[PBEsol on HSE06 geometries] monoclinic zirconia, (H_i + H_i) complex, charge +1, spin 1/2, about C1 symmetry, nucleus: Zr with 7 O at 2.13 to 2.25 Å and 1 H at 2.39 Å, with the most spin (remark: hardly checked against measurements for such a metal; this charge is never the stable one; much of the isotropic part may be the PAW potential's error; the isotropic part is numerically unsure by about 3 MHz; the orbital term is left out, and may be large; the isotropic part lacks core polarization): ⁹¹Zr isotropic hyperfine coupling constant = 34.6 MHz